reaction Al(CH3CH(CH2)CH3)(dmap)* → Al(CH3CH(CH2)CH3)* + dmap* on Al-terminated NiAl(100), dmap: 1-dimethylamino-2-propoxide by rev-vdW-DF2 (remark: DFT didn't follow the whole path) → Al–O distance in the transition state, breaking bond 2.60 Å, imaginary frequency of the transition state (magnitude, rigid slab) 119 cm-1, ΔZPE‡ (forward) -0.03 eV